Simulation summary

formula  space group  case  method  theoretical electronic band gap [eV]
Ga3AlAs2Sb2  Cm  (010) surface, 4.2 Å film  hybrid DFT (HSE06)  2.06
CuAgBaSb₂  P4/nmm, no. 129  -  hybrid DFT (HSE06)  0.00